Hg4 S1 Te3 in P-4m2, electron carriers by HSE06 + spin-orbit coupling => Seebeck coefficient at 900 K and a carrier concentration of 1e+18 cm⁻³ -69 μV/K, Seebeck coefficient at 900 K and a carrier concentration of 1e+19 cm⁻³ -92 μV/K
Ba1 F4 O1 Ti1 in Pbcm, electron carriers by r²SCAN + spin-orbit coupling (remark: The electrons are so heavy that they may hop rather than move in bands, which the calculation assumes) => Seebeck coefficient at 900 K and a carrier concentration of 1e+18 cm⁻³ -791 μV/K, Seebeck coefficient at 900 K and a carrier concentration of 1e+19 cm⁻³ -593 μV/K, Seebeck coefficient at 900 K and a carrier concentration of 1e+20 cm⁻³ -394 μV/K, Seebeck coefficient at 900 K and a carrier concentration of 1e+21 cm⁻³ -190 μV/K
MgB9N in R-3m, electrons by HSE06 + spin-orbit coupling => Seebeck coefficient at 900 K and a carrier concentration of 1e+18 cm⁻³ -647 μV/K, Seebeck coefficient at 900 K and a carrier concentration of 1e+19 cm⁻³ -449 μV/K, Seebeck coefficient at 900 K and a carrier concentration of 1e+20 cm⁻³ -260 μV/K, Seebeck coefficient at 900 K and a carrier concentration of 1e+21 cm⁻³ -113 μV/K
Ag4 Bi3 In1 S8 in R-3m, electron carriers by HSE06 + spin-orbit coupling => Seebeck coefficient at 900 K and a carrier concentration of 1e+18 cm⁻³ 21 μV/K, Seebeck coefficient at 900 K and a carrier concentration of 1e+19 cm⁻³ -12 μV/K, Seebeck coefficient at 900 K and a carrier concentration of 1e+20 cm⁻³ -83 μV/K
N2 Sr1 Ti1 in P4/nmm, electron carriers by HSE06 + spin-orbit coupling => Seebeck coefficient at 900 K and a carrier concentration of 1e+18 cm⁻³ -564 μV/K, Seebeck coefficient at 900 K and a carrier concentration of 1e+19 cm⁻³ -366 μV/K, Seebeck coefficient at 900 K and a carrier concentration of 1e+20 cm⁻³ -170 μV/K
defect chalcopyrite cadmium gallium telluride, free holes by r²SCAN + spin-orbit coupling => Seebeck coefficient at 900 K and a carrier concentration of 1e+18 cm⁻³ 641 μV/K, Seebeck coefficient at 900 K and a carrier concentration of 1e+19 cm⁻³ 445 μV/K, Seebeck coefficient at 900 K and a carrier concentration of 1e+20 cm⁻³ 259 μV/K, Seebeck coefficient at 900 K and a carrier concentration of 1e+21 cm⁻³ 106 μV/K
Ba1 Sb2 Sr2 in P-3m1, electron carriers by r²SCAN + spin-orbit coupling => Seebeck coefficient at 900 K and a carrier concentration of 1e+18 cm⁻³ -690 μV/K, Seebeck coefficient at 900 K and a carrier concentration of 1e+19 cm⁻³ -494 μV/K, Seebeck coefficient at 900 K and a carrier concentration of 1e+20 cm⁻³ -299 μV/K, Seebeck coefficient at 900 K and a carrier concentration of 1e+21 cm⁻³ -123 μV/K
Ag2CuAsS4 in I-4, holes by r²SCAN + spin-orbit coupling (remark: The undoped crystal's own electrons and holes change the coefficient by 10 μV/K or more up to 10¹⁸ per cm³ at 600 K and up to 10¹⁹ at 900 K, and the second set's often at heavier doping and lower temperature too. Those values, of which some even have their sign reversed, hang on the gap, and on giving electrons and holes the same relaxation time. r2SCAN usually makes a gap too narrow. HSE06 gives these bands a gap of 1.34 eV) => Seebeck coefficient at 900 K and a carrier concentration of 1e+18 cm⁻³ -130 μV/K, Seebeck coefficient at 900 K and a carrier concentration of 1e+19 cm⁻³ 307 μV/K, Seebeck coefficient at 900 K and a carrier concentration of 1e+20 cm⁻³ 387 μV/K, Seebeck coefficient at 900 K and a carrier concentration of 1e+21 cm⁻³ 199 μV/K
Ag3Ga(PO4)2 in C2/m, holes by r²SCAN + spin-orbit coupling => Seebeck coefficient at 900 K and a carrier concentration of 1e+18 cm⁻³ 806 μV/K, Seebeck coefficient at 900 K and a carrier concentration of 1e+19 cm⁻³ 607 μV/K, Seebeck coefficient at 900 K and a carrier concentration of 1e+20 cm⁻³ 408 μV/K, Seebeck coefficient at 900 K and a carrier concentration of 1e+21 cm⁻³ 205 μV/K
In3 Sc2 Se6 Y1 in C2/m, free holes by r²SCAN + spin-orbit coupling (remark: The undoped crystal's own electrons and holes change the coefficient by 10 μV/K or more up to 10¹⁸ per cm³ at 600 K and up to 10¹⁹ at 900 K, and the second set's often at heavier doping and lower temperature too. Those values hang on the gap, and on giving electrons and holes the same relaxation time. r2SCAN usually makes a gap too narrow) => Seebeck coefficient at 900 K and a carrier concentration of 1e+18 cm⁻³ 180 μV/K, Seebeck coefficient at 900 K and a carrier concentration of 1e+19 cm⁻³ 214 μV/K, Seebeck coefficient at 900 K and a carrier concentration of 1e+20 cm⁻³ 109 μV/K
As2 Se2 Te1 in R3m, electron carriers by HSE06 + spin-orbit coupling => Seebeck coefficient at 900 K and a carrier concentration of 1e+18 cm⁻³ -279 μV/K, Seebeck coefficient at 900 K and a carrier concentration of 1e+19 cm⁻³ -384 μV/K, Seebeck coefficient at 900 K and a carrier concentration of 1e+20 cm⁻³ -225 μV/K, Seebeck coefficient at 900 K and a carrier concentration of 1e+21 cm⁻³ -120 μV/K
Be3 Se4 Zn1 in P-43m, free holes by HSE06 + spin-orbit coupling => Seebeck coefficient at 900 K and a carrier concentration of 1e+18 cm⁻³ 668 μV/K, Seebeck coefficient at 900 K and a carrier concentration of 1e+19 cm⁻³ 470 μV/K, Seebeck coefficient at 900 K and a carrier concentration of 1e+20 cm⁻³ 278 μV/K, Seebeck coefficient at 900 K and a carrier concentration of 1e+21 cm⁻³ 124 μV/K
P4 Sr3 in Fdd2, electron carriers by HSE06 + spin-orbit coupling => Seebeck coefficient at 900 K and a carrier concentration of 1e+18 cm⁻³ -693 μV/K, Seebeck coefficient at 900 K and a carrier concentration of 1e+19 cm⁻³ -495 μV/K, Seebeck coefficient at 900 K and a carrier concentration of 1e+20 cm⁻³ -299 μV/K, Seebeck coefficient at 900 K and a carrier concentration of 1e+21 cm⁻³ -113 μV/K
Ba1 S3 Sr2 in P-3m1, free holes by HSE06 + spin-orbit coupling => Seebeck coefficient at 900 K and a carrier concentration of 1e+18 cm⁻³ 735 μV/K, Seebeck coefficient at 900 K and a carrier concentration of 1e+19 cm⁻³ 537 μV/K, Seebeck coefficient at 900 K and a carrier concentration of 1e+20 cm⁻³ 342 μV/K, Seebeck coefficient at 900 K and a carrier concentration of 1e+21 cm⁻³ 170 μV/K
TiO(SO4) in Pnma, holes by r²SCAN + spin-orbit coupling => Seebeck coefficient at 900 K and a carrier concentration of 1e+18 cm⁻³ 760 μV/K, Seebeck coefficient at 900 K and a carrier concentration of 1e+19 cm⁻³ 561 μV/K, Seebeck coefficient at 900 K and a carrier concentration of 1e+20 cm⁻³ 362 μV/K, Seebeck coefficient at 900 K and a carrier concentration of 1e+21 cm⁻³ 159 μV/K
Cs2RbYF6 in Fm-3m, electrons by HSE06 + spin-orbit coupling => Seebeck coefficient at 900 K and a carrier concentration of 1e+18 cm⁻³ -542 μV/K, Seebeck coefficient at 900 K and a carrier concentration of 1e+19 cm⁻³ -345 μV/K, Seebeck coefficient at 900 K and a carrier concentration of 1e+20 cm⁻³ -162 μV/K